Relaxed structures from a DFT study of the Zn vacancy at the Se core of the 30° Shockley partial in ZnSe (F-43m)

They can include metastable forms and reference structures, such as a clean host or a free molecule. Learned potentials proposed many of the starting structures, and made any amorphous part.

The defect in the dipole's cell (Se288Zn287, charge -2), relaxed in r2SCAN:
575
Lattice="21.4935 -19.6491 0.9503 20.2659 19.6491 -1.1305 0 0 16.0278" pbc="T T T"
Se 11.004 9.376 -0.537
Zn 13.323 10.161 -0.452
Zn 27.238 10.269 -0.522
Se 27.24 12.691 -0.485
Zn 17.961 6.907 -0.352
Zn 24.949 6.98 -0.412
Se 17.986 9.379 -0.381
Se 24.939 9.417 -0.43
Zn 20.29 10.203 -0.378
Se 13.355 12.655 -0.437
Se 20.314 12.661 -0.356
Zn 15.682 13.451 -0.367
Zn 22.63 13.501 -0.387
Zn 22.713 3.687 -0.266
Se 22.665 6.134 -0.35
Se 22.667 15.947 -0.319
Zn 18.074 16.754 -0.272
Se 25.248 -0.424 -0.065
Zn 20.593 0.411 -0.08
Zn 27.488 0.466 -0.089
Zn 13.697 0.465 0.008
Se 16.16 -3.691 0.145
Se 23.119 -3.683 0.097
Zn 18.439 -2.853 0.088
Zn 25.425 -2.884 0.124
Se 27.866 -6.953 0.25
Se 30.202 -3.628 0.234
Se 13.922 -6.969 0.33
Zn 30.19 -6.142 0.324
Zn 11.548 -2.817 0.29
Zn 9.296 -6.133 0.54
Se 9.279 -3.729 0.61
Zn 32.554 -2.923 0.572
Se 37.23 -3.724 0.658
Zn 4.732 -2.845 0.745
Se 39.684 -0.43 0.804
Se 4.801 -0.403 0.852
Se 32.765 -0.419 0.852
Zn 37.41 0.411 0.854
Zn 9.447 0.306 1.031
Zn 2.544 0.428 0.951
Se 37.577 2.861 1.057
Zn 5.129 3.67 1.181
Zn 33.081 3.796 1.201
Se 9.833 2.776 1.337
Se 33.067 6.21 1.269
Zn 30.74 0.669 1.405
Zn 7.543 6.876 1.375
Se 30.753 3.035 1.452
Zn 12.244 3.491 1.517
Se 12.162 6.031 1.515
Zn 28.409 7.037 1.458
Se 28.409 9.457 1.469
Zn 26.089 13.521 1.532
Se 26.132 6.162 1.588
Zn 14.466 6.848 1.582
Se 14.489 9.35 1.565
Se 21.466 9.396 1.624
Zn 16.799 10.166 1.615
Zn 23.769 10.233 1.58
Se 16.837 12.642 1.637
Se 23.776 12.673 1.607
Se 16.981 2.845 1.748
Se 23.902 2.859 1.747
Zn 26.157 3.729 1.663
Se 19.185 6.122 1.66
Zn 21.476 6.945 1.651
Zn 19.157 13.469 1.652
Se 19.21 15.93 1.723
Zn 21.541 16.775 1.698
Zn 19.252 3.666 1.757
Se 21.787 -0.419 1.939
Se 28.709 -0.408 1.939
Zn 17.14 0.404 1.927
Zn 24.059 0.415 1.92
Se 14.889 -0.443 1.994
Se 24.242 -16.767 2.104
Zn 19.641 -15.947 2.131
Se 19.63 -3.683 2.099
Se 26.64 -3.677 2.149
Zn 14.976 -2.865 2.147
Zn 21.924 -2.868 2.087
Se 19.702 -13.496 2.205
Se 26.662 -13.505 2.22
Zn 22.034 -12.676 2.184
Se 22.044 -10.217 2.208
Zn 17.418 -9.386 2.246
Zn 24.372 -9.415 2.223
Se 17.386 -6.949 2.228
Se 24.356 -6.947 2.192
Zn 26.679 -6.158 2.236
Zn 19.689 -6.128 2.18
Zn 28.961 -2.901 2.194
Zn 15.125 -12.64 2.29
Se 29.019 -10.266 2.316
Se 15.106 -10.212 2.327
Se 31.351 -6.955 2.35
Zn 12.751 -6.123 2.333
Se 12.704 -3.715 2.286
Zn 31.346 -9.462 2.393
Zn 10.461 -9.379 2.48
Se 10.448 -6.963 2.528
Zn 33.688 -6.194 2.509
Se 33.732 -3.702 2.578
Zn 8.146 -2.81 2.615
Se 5.834 -3.705 2.733
Zn 36.086 -2.911 2.664
Se 36.229 -0.439 2.843
Zn 40.858 0.415 2.817
Se 8.24 -0.456 2.95
Se 1.373 -0.416 2.946
Zn 6.033 0.374 2.852
Zn 33.988 0.46 2.877
Zn 36.475 3.716 3.072
Se 6.269 2.844 3.185
Se 34.147 2.887 3.183
Zn 31.911 7.031 3.291
Zn 8.697 3.491 3.351
Se 8.675 6.029 3.399
Se 29.592 6.237 3.448
Zn 29.553 3.831 3.471
Zn 11.007 6.844 3.491
Se 11.002 9.358 3.464
Zn 27.239 10.269 3.485
Se 27.24 12.691 3.522
Se 15.684 6.098 3.62
Zn 24.951 6.98 3.596
Se 17.984 9.378 3.625
Se 24.939 9.417 3.577
Zn 13.325 10.154 3.557
Zn 20.292 10.203 3.629
Se 13.352 12.646 3.568
Zn 15.68 13.447 3.639
Zn 22.63 13.5 3.62
Se 13.44 2.798 3.654
Se 27.336 2.891 3.672
Zn 15.726 3.624 3.708
Zn 22.725 3.688 3.746
Se 22.666 6.135 3.658
Zn 17.984 6.909 3.655
Se 20.314 12.66 3.652
Se 22.669 15.947 3.69
Zn 18.073 16.752 3.733
Se 20.452 2.853 3.775
Se 11.451 -0.508 3.868
Se 18.333 -0.422 3.95
Se 25.25 -0.424 3.942
Zn 20.604 0.407 3.931
Zn 27.489 0.467 3.917
Zn 13.661 0.34 3.985
Se 20.763 -16.779 4.126
Zn 23.108 -15.952 4.109
Se 23.121 -3.684 4.104
Zn 18.443 -2.862 4.097
Zn 25.427 -2.885 4.131
Se 23.172 -13.49 4.186
Zn 18.569 -12.664 4.216
Zn 25.517 -12.691 4.214
Se 18.569 -10.219 4.245
Se 25.529 -10.217 4.234
Zn 20.887 -9.4 4.212
Se 20.864 -6.948 4.186
Zn 16.215 -6.123 4.236
Zn 23.176 -6.143 4.187
Se 16.16 -3.693 4.16
Se 30.202 -3.627 4.241
Se 16.247 -13.493 4.281
Zn 13.945 -9.383 4.339
Zn 27.868 -9.436 4.298
Se 13.917 -6.961 4.332
Se 27.863 -6.945 4.256
Zn 30.189 -6.14 4.333
Zn 11.571 -2.835 4.33
Se 11.629 -10.2 4.466
Zn 9.29 -6.118 4.552
Se 9.273 -3.716 4.609
Zn 32.554 -2.923 4.579
Se 37.228 -3.728 4.664
Zn 4.733 -2.845 4.756
Se 39.682 -0.432 4.808
Se 4.812 -0.4 4.87
Se 32.765 -0.419 4.86
Zn 37.409 0.411 4.86
Zn 2.55 0.426 4.96
Se 37.576 2.86 5.063
Zn 5.127 3.675 5.175
Zn 33.081 3.797 5.208
Se 33.067 6.211 5.276
Zn 30.741 0.67 5.413
Se 9.901 2.772 5.435
Zn 7.531 6.893 5.372
Se 30.753 3.035 5.459
Se 12.181 6.084 5.542
Zn 28.411 7.037 5.466
Se 28.41 9.456 5.476
Zn 26.095 13.525 5.539
Zn 12.222 3.593 5.607
Se 26.134 6.162 5.595
Zn 14.497 6.879 5.616
Se 14.495 9.366 5.577
Se 21.466 9.397 5.632
Zn 16.81 10.174 5.627
Zn 23.77 10.236 5.588
Se 16.838 12.647 5.644
Se 23.78 12.678 5.615
Se 16.957 2.848 5.743
Zn 26.161 3.729 5.672
Se 19.183 6.122 5.672
Zn 21.478 6.945 5.66
Zn 19.159 13.471 5.66
Se 19.208 15.931 5.729
Zn 21.538 16.777 5.704
Zn 10.274 0.293 5.769
Se 23.907 2.858 5.757
Zn 19.241 3.665 5.76
Se 21.793 -0.421 5.949
Se 28.709 -0.407 5.947
Zn 17.145 0.403 5.939
Zn 24.064 0.414 5.928
Se 14.885 -0.429 6.004
Se 24.245 -16.767 6.107
Zn 19.639 -15.947 6.136
Se 19.633 -3.685 6.108
Zn 21.927 -2.871 6.095
Se 19.702 -13.495 6.212
Se 26.659 -13.501 6.219
Zn 22.033 -12.674 6.193
Se 22.043 -10.216 6.216
Zn 24.371 -9.413 6.233
Se 17.387 -6.951 6.236
Se 24.356 -6.945 6.2
Zn 26.678 -6.157 6.247
Zn 19.691 -6.13 6.188
Se 26.64 -3.676 6.157
Zn 14.985 -2.858 6.165
Zn 28.96 -2.899 6.201
Zn 15.125 -12.638 6.296
Se 29.018 -10.259 6.312
Se 15.105 -10.21 6.332
Zn 17.418 -9.388 6.254
Se 12.719 -3.728 6.311
Zn 31.349 -9.469 6.405
Se 31.352 -6.961 6.354
Zn 12.757 -6.139 6.351
Zn 10.462 -9.382 6.486
Se 10.45 -6.967 6.531
Zn 33.688 -6.198 6.517
Se 33.732 -3.705 6.584
Zn 8.173 -2.839 6.645
Se 5.847 -3.695 6.741
Zn 36.086 -2.913 6.672
Zn 40.853 0.416 6.821
Se 1.367 -0.415 6.947
Se 8.222 -0.432 6.922
Se 36.23 -0.44 6.85
Zn 5.996 0.447 6.87
Zn 33.989 0.46 6.884
Zn 36.476 3.717 7.078
Se 6.277 2.887 7.185
Se 34.148 2.887 7.189
Zn 31.911 7.031 7.298
Zn 8.7 3.613 7.387
Se 8.668 6.102 7.399
Zn 29.554 3.831 7.48
Se 29.592 6.237 7.456
Se 11.006 9.368 7.476
Zn 27.239 10.269 7.492
Se 27.24 12.692 7.53
Se 15.684 6.107 7.641
Zn 11.019 6.857 7.556
Zn 24.951 6.98 7.603
Se 17.984 9.38 7.636
Se 24.939 9.417 7.584
Zn 13.328 10.16 7.579
Zn 20.292 10.204 7.638
Se 13.353 12.651 7.577
Zn 15.682 13.449 7.65
Zn 22.629 13.501 7.627
Se 13.439 2.834 7.663
Se 27.337 2.892 7.681
Zn 15.737 3.636 7.735
Se 22.666 6.134 7.665
Zn 17.985 6.913 7.673
Se 20.313 12.661 7.659
Se 22.666 15.947 7.694
Zn 18.074 16.753 7.742
Se 20.445 2.855 7.776
Zn 22.72 3.688 7.75
Se 11.458 -0.46 7.936
Zn 20.605 0.409 7.938
Zn 27.49 0.467 7.926
Se 18.334 -0.42 7.956
Se 25.251 -0.424 7.951
Zn 13.702 0.405 8.006
Se 20.762 -16.779 8.13
Zn 23.106 -15.95 8.112
Se 23.121 -3.683 8.114
Zn 18.447 -2.86 8.104
Zn 25.427 -2.884 8.14
Se 23.174 -13.489 8.191
Zn 18.569 -12.664 8.224
Zn 25.522 -12.693 8.226
Se 25.531 -10.219 8.24
Zn 20.887 -9.4 8.221
Se 20.864 -6.948 8.195
Zn 16.217 -6.122 8.243
Zn 23.176 -6.142 8.196
Se 16.165 -3.691 8.17
Se 30.202 -3.628 8.246
Se 16.246 -13.492 8.288
Se 18.569 -10.219 8.253
Zn 13.946 -9.389 8.348
Zn 27.872 -9.445 8.313
Se 13.922 -6.967 8.345
Se 27.865 -6.95 8.262
Zn 30.188 -6.141 8.337
Zn 11.551 -2.849 8.316
Se 11.629 -10.199 8.474
Zn 9.296 -6.136 8.556
Se 9.276 -3.729 8.626
Zn 32.554 -2.923 8.585
Se 37.229 -3.726 8.672
Zn 4.729 -2.845 8.761
Se 39.684 -0.431 8.816
Se 4.8 -0.402 8.861
Se 32.765 -0.419 8.866
Zn 37.411 0.411 8.867
Zn 2.542 0.428 8.961
Zn 9.434 0.326 9.099
Se 37.577 2.86 9.069
Zn 5.12 3.677 9.193
Zn 33.082 3.797 9.215
Se 33.067 6.21 9.283
Zn 30.741 0.67 9.42
Se 9.827 2.778 9.392
Zn 7.545 6.878 9.433
Se 30.754 3.035 9.467
Zn 28.41 7.038 9.473
Se 28.41 9.457 9.483
Zn 26.087 13.519 9.548
Se 12.157 6.03 9.564
Se 26.133 6.163 9.603
Se 14.488 9.353 9.588
Se 21.466 9.395 9.639
Zn 16.799 10.167 9.64
Zn 23.768 10.232 9.595
Se 23.774 12.672 9.621
Zn 12.251 3.477 9.732
Zn 26.157 3.729 9.678
Se 19.184 6.123 9.682
Zn 14.458 6.852 9.651
Zn 21.476 6.944 9.668
Se 16.836 12.643 9.652
Zn 19.157 13.469 9.668
Se 19.209 15.93 9.736
Zn 21.54 16.776 9.712
Se 16.958 2.852 9.751
Se 23.902 2.859 9.763
Zn 19.236 3.666 9.766
Zn 17.126 0.409 9.938
Zn 24.06 0.416 9.936
Se 14.87 -0.417 10.011
Se 21.789 -0.419 9.958
Se 28.71 -0.408 9.954
Se 24.238 -16.767 10.109
Zn 19.641 -15.947 10.143
Se 19.631 -3.682 10.118
Zn 21.925 -2.868 10.104
Se 19.702 -13.496 10.218
Se 26.663 -13.501 10.229
Zn 22.034 -12.675 10.199
Se 22.045 -10.217 10.223
Zn 24.373 -9.414 10.241
Se 17.387 -6.949 10.245
Se 24.357 -6.946 10.207
Zn 19.69 -6.127 10.196
Se 26.641 -3.677 10.164
Zn 28.962 -2.9 10.208
Zn 14.969 -2.842 10.162
Zn 15.126 -12.639 10.304
Se 29.02 -10.263 10.326
Se 15.107 -10.212 10.341
Zn 17.419 -9.385 10.262
Zn 26.68 -6.157 10.252
Zn 12.753 -6.119 10.35
Se 12.706 -3.711 10.311
Zn 31.346 -9.459 10.42
Se 31.351 -6.953 10.359
Zn 10.461 -9.377 10.494
Se 10.45 -6.963 10.543
Zn 33.688 -6.194 10.526
Se 33.732 -3.702 10.591
Zn 8.143 -2.816 10.642
Se 5.829 -3.707 10.747
Zn 36.086 -2.911 10.679
Zn 40.858 0.415 10.829
Se 36.23 -0.438 10.857
Zn 6.01 0.382 10.876
Zn 33.989 0.46 10.891
Se 8.213 -0.463 10.985
Se 1.373 -0.415 10.957
Zn 36.477 3.716 11.086
Se 6.231 2.841 11.188
Se 34.149 2.887 11.197
Zn 31.911 7.031 11.305
Se 8.682 6.02 11.41
Zn 8.667 3.43 11.467
Zn 29.552 3.831 11.486
Se 29.591 6.237 11.462
Se 11 9.368 11.474
Zn 27.238 10.268 11.499
Se 27.239 12.69 11.536
Se 15.678 6.095 11.649
Zn 11.037 6.836 11.615
Zn 24.949 6.979 11.61
Se 17.986 9.378 11.642
Se 24.939 9.416 11.591
Zn 13.318 10.156 11.588
Zn 20.29 10.203 11.645
Se 13.353 12.653 11.582
Zn 22.629 13.5 11.635
Se 27.336 2.891 11.687
Zn 15.616 3.594 11.707
Se 22.664 6.134 11.673
Zn 17.962 6.906 11.677
Se 20.314 12.66 11.666
Zn 15.68 13.45 11.656
Se 22.666 15.946 11.704
Zn 18.074 16.754 11.748
Se 13.358 2.874 11.798
Se 20.44 2.856 11.784
Zn 22.713 3.687 11.758
Se 11.446 -0.505 11.875
Zn 20.589 0.411 11.943
Zn 27.489 0.466 11.932
Se 18.319 -0.413 11.962
Se 25.25 -0.425 11.957
Zn 13.612 0.477 11.996
Se 20.762 -16.779 12.137
Zn 23.107 -15.952 12.121
Se 23.122 -3.684 12.12
Zn 18.435 -2.85 12.109
Zn 25.427 -2.885 12.147
Se 23.173 -13.491 12.198
Zn 18.57 -12.665 12.231
Zn 25.521 -12.695 12.232
Se 25.533 -10.219 12.248
Zn 20.889 -9.401 12.228
Se 20.865 -6.948 12.202
Zn 16.212 -6.113 12.248
Zn 23.177 -6.143 12.203
Se 16.154 -3.684 12.169
Se 16.248 -13.493 12.295
Se 18.57 -10.219 12.259
Zn 27.874 -9.438 12.318
Se 13.918 -6.961 12.346
Se 27.865 -6.945 12.269
Zn 30.191 -6.14 12.347
Se 30.203 -3.626 12.254
Zn 13.945 -9.383 12.352
Zn 11.568 -2.811 12.365
Se 11.629 -10.2 12.48
Zn 9.29 -6.118 12.567
Se 9.274 -3.72 12.626
Zn 32.555 -2.922 12.593
Se 37.229 -3.725 12.678
Zn 4.73 -2.846 12.773
Se 39.684 -0.43 12.822
Se 4.8 -0.405 12.891
Se 32.766 -0.418 12.873
Zn 37.411 0.412 12.874
Zn 2.543 0.426 12.976
Se 37.578 2.861 13.077
Zn 5.117 3.669 13.194
Zn 33.081 3.797 13.222
Se 33.067 6.211 13.29
Zn 30.741 0.67 13.427
Se 9.951 2.85 13.404
Zn 7.549 6.879 13.379
Se 30.753 3.035 13.473
Se 12.174 5.969 13.542
Zn 28.409 7.036 13.479
Se 28.409 9.455 13.49
Se 26.132 6.161 13.609
Zn 14.384 6.862 13.619
Se 14.501 9.37 13.589
Se 21.467 9.397 13.646
Zn 16.803 10.177 13.641
Zn 23.769 10.236 13.601
Se 23.78 12.677 13.628
Zn 26.095 13.527 13.553
Zn 10.198 0.444 13.68
Se 16.937 2.859 13.748
Zn 26.156 3.728 13.685
Se 19.18 6.121 13.685
Zn 21.47 6.944 13.674
Se 16.841 12.652 13.658
Zn 19.159 13.473 13.674
Se 19.209 15.933 13.744
Zn 21.538 16.778 13.719
Se 23.901 2.858 13.769
Zn 19.21 3.661 13.769
Zn 17.102 0.424 13.946
Zn 24.057 0.415 13.941
Se 14.855 -0.417 14.004
Se 21.785 -0.419 13.96
Se 28.709 -0.408 13.961
Se 24.232 -16.769 14.122
Se 19.627 -3.681 14.119
Zn 21.921 -2.867 14.108
Zn 19.642 -15.947 14.151
Se 19.703 -13.496 14.226
Se 26.662 -13.505 14.232
Zn 22.036 -12.677 14.207
Se 22.046 -10.217 14.231
Zn 24.375 -9.416 14.248
Se 17.386 -6.949 14.247
Se 24.358 -6.948 14.215
Zn 19.688 -6.126 14.2
Se 26.641 -3.678 14.172
Zn 28.961 -2.9 14.216
Zn 14.974 -2.826 14.169
Zn 15.125 -12.638 14.31
Se 29.022 -10.261 14.326
Se 15.105 -10.211 14.345
Zn 17.417 -9.385 14.267
Zn 26.681 -6.159 14.261
Se 12.72 -3.732 14.327
Zn 31.354 -9.466 14.418
Se 31.353 -6.955 14.368
Zn 12.756 -6.137 14.364
Zn 10.46 -9.383 14.5
Se 10.449 -6.969 14.545
Zn 33.689 -6.194 14.531
Se 33.733 -3.701 14.598
Zn 36.087 -2.911 14.686
Zn 8.176 -2.829 14.659
Se 5.848 -3.696 14.756
Zn 40.853 0.416 14.838
Se 8.22 -0.428 14.908
Se 36.231 -0.438 14.864
Zn 6 0.447 14.886
Zn 33.99 0.46 14.898
Se 1.366 -0.415 14.967
Zn 36.476 3.717 15.093
Se 6.258 2.882 15.203
Se 34.149 2.887 15.204
Zn 8.711 3.585 15.288
Zn 31.911 7.03 15.312
Se 8.675 6.095 15.408
Zn 11.052 6.846 15.447
Zn 29.552 3.83 15.493
Se 29.591 6.236 15.469
Se 13.453 2.806 15.612
Se 15.678 6.093 15.63
Se 27.335 2.891 15.693
Se 20.44 2.856 15.785
Zn 15.682 3.599 15.764
Se 11.463 -0.454 15.909
Se 18.324 -0.416 15.96
Se 20.762 -16.779 16.147
Zn 23.108 -15.952 16.132
Se 23.176 -13.491 16.207
Zn 18.57 -12.664 16.237
Zn 25.527 -12.7 16.236
Zn 20.887 -9.4 16.233
Se 20.863 -6.948 16.207
Zn 23.175 -6.142 16.208
Se 16.247 -13.492 16.302
Se 18.569 -10.218 16.265
Se 25.534 -10.223 16.256
Zn 27.877 -9.45 16.321
Zn 16.215 -6.119 16.253
Zn 13.946 -9.39 16.361
Se 11.628 -10.2 16.488
